* Si2H6 on the Ni/Si-terminated (111) surface of NiSi at an initial CH2CHCH2 coverage of 1.7 nm⁻², 1.16 nm² cell: r2SCAN+rVV10//rev-vdW-DF2 (remark: the same calculation in rev-vdW-DF2 missed its lab check on clean surfaces; an adsorbed state may be short-lived; it may split as it lands) adsorption energy (negative if bound) -0.47 eV
* a-In-Ga-O (cation ratio In:Ga = 1:1), O atom (bonded to 3 Ga; 3.16 Å from the defect) at an O vacancy holding one H (charge +1; as H on metal; the missing O was bonded to 1 In and 2 Ga; nearest metals Ga at 1.6 Å, In at 2.2 Å, Ga at 2.8 Å, In at 3.4 Å and Ga at 3.6 Å): HSE06 on r2SCAN geometries (remark: such values missed their lab check; a learned potential made the glass; includes a lasting rearrangement of the glass) quadrupole coupling C_Q of ¹⁷O 4.60 MHz
* a-InGaZnO (In:Ga:Zn = 2:3:1), Ga atom (bonded to 6 O; 2.51 Å from the defect) at interstitial H (charge -1; as a hydroxyl; nearest metals Ga at 2.4 Å, Ga at 2.5 Å, In at 2.6 Å, Ga at 2.7 Å and In at 2.9 Å): r2SCAN meta-GGA (remark: not checked against measurements; a learned potential made the glass; it may ionize in a larger cell; metals trap two of the electrons, and in HSE06 such forms are almost never as stable as charge +1; without the cell's charged background, about 0.2 eV higher per unit of positive charge; with the core hole its sign may differ) initial-state Ga 1s binding-energy shift (relative to its element's mean in the defect-free film) -0.13 eV, initial-state Ga 1s binding-energy shift (relative to the same atom without the defect) 0.20 eV
* Nb4N3 [I4/mmm], Ni on Nb's site, the lowest of the inequivalent sites: r2SCAN meta-GGA Bader charge of Ni 0.49 e, magnetic moment of Ni 0.9 μB, relaxation volume -3.3 Å³, shortest Ni-N distance 2.01 Å
* 4-layer stack of MoSi2N4 in AbBcBbA BcCaCcB CaAbAaC BcCaCcB stacking, sites lettered from the bottom, anions in capitals: optB86b-vdW (remark: not checked against measurements) spacing between the facing atomic planes of layers 1 and 2 (from the bottom) 2.986 Å, spacing between the facing atomic planes of layers 2 and 3 (from the bottom) 2.984 Å, spacing between the facing atomic planes of layers 3 and 4 (from the bottom) 2.985 Å
* GaN in the flat-layer P6_3/mmc-type hexagonal structure (planarity imposed), with Mg on 8.33% and Sn on 8.33% of cation sites, stress-free, one quasi-random Ga40Mg4Sn4N48 cell: GGA-PBEsol (remark: not checked against measurements) energy relative to the wurtzite phase 383.9 meV per formula unit
* free-standing (-111) slab of monoclinic (P21/c) ZrO2 with 6 cation layers, with 2 H2O taken up on each face, doped with 1 Ti for Zr per 44 Å² cell, dopants in the outermost cation layer: one-shot HSE06 on r2SCAN+rVV10 orbitals and geometries (remark: not checked against measurements) solution energy (taking up rutile TiO2 and giving off monoclinic ZrO2) 0.247 eV per Ti
* baddeleyite-type hafnium oxide, Mg substituting for Hf, charge +1, 1 unpaired electron, no free-carrier scattering, 1e20 defects/cm³, averaged over directions: PBEsol (partly with r2SCAN force constants) + T-matrix and Boltzmann transport (remark: the same calculation in r2SCAN missed its lab check on dopants that give free carriers; leaves out scattering by the defect's spin or reorientation; the host's anharmonic force constants fit less well than usual; rough, as a distortion around the defect is nearly unstable) lattice thermal conductivity at 300 K (with only the defect's mass change) 12.3 W/(m K)
* Nb_4/ML-WS2 (ML = monolayer), unreacted with the surface: rev-vdW-DF2 (remark: the same calculation in r2SCAN+rVV10 missed its lab check) energy of the heaped or upright form less the flat-lying form -0.66 eV
* Ba/W co-substituted Hf0.5Zr0.5O2 (monoclinic, P21/c) with cation fractions of 3.12% and 3.12%, respectively, stress-free, one quasi-random Hf15Zr15BaWO64 cell: r2SCAN+rVV10 mean Born effective charge of Ba 2.89 e, mean Born effective charge of Hf 5.22 e, mean Born effective charge of Zr 5.28 e, mean Born effective charge of W 6.81 e, mean Born effective charge of O -2.61 e
* a-InGaZnO (In:Ga:Zn = 1:1:2), O atom (neighbours Zn at 1.96 Å (which has 5 O), Zn at 1.99 Å (3 O), Zn at 2.00 Å (3 O), Zn at 2.00 Å (4 O); 2.54 Å from the defect) at an O vacancy holding one H (charge -1; as H on metal; the missing O was bonded to 2 Ga and 1 Zn; nearest metals Ga at 1.5 Å, Ga at 1.7 Å, Zn at 2.1 Å, Zn at 3.2 Å and Zn at 3.4 Å): r2SCAN ΔSCF (remark: not checked against measurements; a learned potential made the glass; metals trap two of the electrons, and in HSE06 such forms are almost never as stable as charge +1; without the cell's charged background, about 0.2 eV higher per unit of positive charge) core-level O 1s binding-energy shift (relative to its element's mean in the defect-free film) -0.75 eV
* transition state for diffusion of O into the Si-terminated MnP-type RhSi(011) surface, axes b < a < c, the most weakly bound atom of an adsorbed layer of 5.1 O atoms/nm² (4 per cell), with the others left on the surface, between its most stable site on the surface and that up to 2.15 Å deep: rev-vdW-DF2 (remark: the saddle leads to a state with a displaced host atom) height of O above the clean surface's top atoms -0.49 Å, distance from O to the nearest Si 1.66 Å, distance from O to the nearest Rh 1.99 Å, distance from O to the nearest other O of the layer 2.57 Å, Bader charge of O -1.22 e
* BN [F-43m], Ni on B's site, charge 0, spin 3/2, about Td symmetry, nucleus: Ni with 4 N at 1.79 Å, part of the defect and with the most spin: HSE06 hybrid DFT (remark: transition-metal guests' couplings missed their lab check; the orbital term is left out, and may be large) axial ⁶¹Ni hyperfine coupling b (A∥ = a + 2b) 0.00 MHz
* diamond cubic silicon [Fd-3m, no. 227], Zn at a substitutional site next to interstitial H, in its lowest form at each charge: DD-r2SCAN lowest principal value of the elastic dipole (positive if it expands the crystal) (charge -1, Fermi level at the valence band top) 4.5 eV, middle principal value of the elastic dipole (positive if it expands the crystal) (charge -1, Fermi level at the valence band top) 5.8 eV, highest principal value of the elastic dipole (positive if it expands the crystal) (charge -1, Fermi level at the valence band top) 6.8 eV
* elementary step Rh(CH2CHCH2)3* + H* ⟶ Rh(CH2CHCH2)2* + CH3CHCH2* on H-precovered Rh(211) at 11.2 H per nm², 1.78 nm² cell: harmonic transition-state theory on RPBE//rev-vdW-DF2 (remark: a lower path, on which other bonds change too, may exist; the barrier may be too low, as DFT didn't follow the whole path; may be too fast, as any rise to the separated fragments isn't counted) log10 of the forward rate constant in s⁻¹ (200 °C, per site at unit coverages) 6.8, log10 of the forward rate constant in s⁻¹ (300 °C, per site at unit coverages) 8.1, log10 of the forward rate constant in s⁻¹ (400 °C, per site at unit coverages) 9.1
* step cyclo[CH(SiCl2)CHCHCHCH]* → (C5H5)* + SiCl2* on Si/Ti-terminated C54-TiSi2(131) (axes a < b < c): rev-vdW-DF2 Si-C distance in the transition state (breaking bond) 2.64 Å, magnitude of the transition state's imaginary frequency (rigid slab) 222 cm-1, net Bader charge on the adsorbate in the transition state -1.48 e, zero-point correction to the forward barrier -0.05 eV
* a-InGaZnO (In:Ga:Zn = 2:1:1), In atom (bonded to 6 O; 3.32 Å from the defect) at an O vacancy with one H 2.6 Å away (charge -1; as H on metal; the missing O was bonded to 3 In; the metals nearest to the vacant site are In at 1.7 Å, In at 1.8 Å, In at 2.3 Å, In at 3.1 Å and Ga at 3.4 Å): r2SCAN meta-GGA (remark: not checked against measurements; a learned potential made the glass; it may ionize in a larger cell; metals trap two of the electrons, and in HSE06 such forms are almost never as stable as charge +1; without the cell's charged background, about 0.2 eV higher per unit of positive charge; with the core hole its sign may differ) initial-state In 1s binding-energy shift (relative to its element's mean in the defect-free film) -0.47 eV, initial-state In 1s binding-energy shift (relative to the same atom without the defect) -0.10 eV
* hexagonal molybdenum phosphide (MoP) [P-6m2, no. 187], self-supporting film (orientation (11-20), thickness 1.13 nm), 7 atomic layers, with 5.6 O atoms/nm² adsorbed in an ordered layer on the top face, 300 K, current along [0001]: RPBE on rescaled r2SCAN geometries (remark: not checked against measurements; functionals differ widely on its moments; for the clean film: very sensitive to the Fermi level) ratio to the clean film's ballistic conductance (along the same crystal direction) 1.00
* orthorhombic silicon carbodiimide nitride (Si2CN4) [Aea2, no. 41], Cr substituting for Si: r2SCAN with HSE06 band edges (remark: the carriers may be the host's own; a charge may not be stable; this method missed its lab check) lowest stable charge -2 e
* adsorbed CH2CH2I on the iridium (111) surface already bearing 1.9 methylcyclopentadienyl groups per square nanometer, 1.61 nm² cell: RPBE//rev-vdW-DF2 (remark: the same calculation in rev-vdW-DF2 missed its lab check on clean surfaces; the clean surface's cell may differ in width) change in adsorption energy from the clean surface (positive if weaker) 0.60 eV
* IrCl(CO)* → IrCl* + CO* on the (110) face of IrAl, Al/Ir-terminated, with 4.9 I nm⁻² preadsorbed, 1.02 nm² cell: RPBE//rev-vdW-DF2 activation barrier from the adsorbed reactant 1.83 eV, reverse activation barrier from the separately adsorbed products 1.99 eV, energy of the transition state less that on the clean surface, both relative to the gas 1.46 eV
* GaN in the flat-layer P6_3/mmc-type hexagonal structure (planarity imposed), with Be on 8.33% and Si on 8.33% of cation sites, stress-free, one quasi-random Ga40Be4Si4N48 cell: r2SCAN meta-GGA (remark: not checked against measurements) lattice constant a 3.236 Å, lattice constant c 4.747 Å
* a-SiOₓ (x = 1.5, Si44O66 model), reaction Si-Si + H2 → Si-H + H-Si of one molecule with one Si-Si bond, at one 2.36 Å bond picked for a low transition state, with the attacked Si bonded to 2 O and 2 Si, and the leaving Si to 2 O and 2 Si at angles of 97°, 115° and 117° to the bond: r2SCAN+rVV10 (remark: this method missed its lab check on reaction energies; the glass is a bond-switching model) free energy of reaction (each gas at 1 bar, 25 °C) 1.07 eV, free energy of reaction (each gas at 1 bar, 400 °C) 1.58 eV, free energy of reaction (each gas at 1 bar, 900 °C) 2.26 eV
* PH3 adsorbed on clean tetragonal W2N(001) (β-Mo2N type), coverage 0.68 per nm², intact: vdW-DF2 (remark: the same calculation in r2SCAN+rVV10 missed its lab check; the surface is metastable, as it has a lower form; at best metastable, as a reacted form is lower in r2SCAN+rVV10) adsorption energy (negative if bound) -1.16 eV
* Co(acac)3 adsorbed on Si-terminated CoSi2(111) precovered with 4.0 CH3 per nm², 1.49 nm² cell, acac: acetylacetonate: optB88-vdW//rev-vdW-DF2 (remark: the same calculation in rev-vdW-DF2 missed its lab check on clean surfaces) adsorption energy (negative if bound) -1.07 eV
* the transition state of the gas-phase oxidative addition RhH(PF3)3 + CH4 → RhH2(CH3)(PF3)3, singlet path: ωB97X-D3(BJ) magnitude of the imaginary frequency 886 cm-1, total Hirshfeld charge on the first reactant's atoms 0.06 e
* CaF2 [Fm-3m], O on F's site next to O on F's site, charge 0, D2h symmetry, local vibrational mode: the 3rd highest of 3: PBEsol at r2SCAN's lattice (remark: may lie within the host's longitudinal optical band) harmonic wavenumber 437 cm-1
* 4H-SiC [P63mc], Hg on Si's site, 4H polytype, charge +1, spin 3/2, on the hexagonal site of Si, about C3v symmetry, nucleus: C with 3 Si at 1.86 Å and 1 Hg at 2.19 Å, with the most spin, mean of 4 alike: PBEsol on HSE06 geometries isotropic ¹³C hyperfine coupling a 7.27 MHz, axial ¹³C hyperfine coupling b (A∥ = a + 2b) 8.94 MHz, net spin on the atom (in its Voronoi cell) 0.344 electrons
* AlH(CH3) on Al-terminated θ-CuAl2(001) with 9.6 preadsorbed Cl atoms per nm², 1.46 nm² cell: rev-vdW-DF2 (remark: the surface itself rearranges; an adsorbed state may be short-lived; the layer has a lower arrangement that the search missed; may include a further rebuilding of the surface) shortest bond from adsorbate H to surface Al 1.74 Å, Al-C bond length within the adsorbate 1.93 Å, C-H bond length within the adsorbate 1.10 Å, Al-H bond length within the adsorbate 1.65 Å
* the aqueous cleavage of the Si-N bond of Si(OPO(OH)2)(OH)2-NHSiH3 (a cluster model of nitride in phosphoric acid) by H3PO4 with H3O⁺, 3 further explicit waters, etchant at 1 mol/L, its parts already together, an alternative to the lowest path found, associative path: r2SCAN-D4/SMD//B3LYP-D4 (remark: this method missed its lab check; ωB97M-V's Si-N barriers are far below those from measured etch rates) Gibbs energy barrier at 25 °C (largest rise from the reactants or any minimum reached first) 30.2 kJ/mol
* a-InGaZnO (In:Ga:Zn = 1:1:4), O atom (bonded to 1 In and 2 Zn at 1.84 to 2.13 Å), defect-free, quenched sample 5: LAK on r2SCAN geometries (remark: such values missed their lab check; a learned potential made the glass) quadrupole coupling C_Q of ¹⁷O 4.81 MHz
* gas-phase dissociation Y(iPr)Cl2⁻ → YCl2 + iPr⁻: ωB97M-V//ωB97X-D3(BJ) (remark: not checked against measurements) dissociation energy at 0 K 3.89 eV